According to TASK, an O vacancy near the o-Hf0.5Zr0.5O2(100)/a-SiO2 interface (in orthorhombic Hf0.5Zr0.5O2, 1.8 Å from interface 2, at a mixed 1Hf/2Zr coordinated site) (remark: one site in one model; not converged with the cell's size; the same calculation in HSE06 missed its lab check) has an ε(+2/+1) − E_VBM (orthorhombic Hf0.5Zr0.5O2) of 3.45 eV.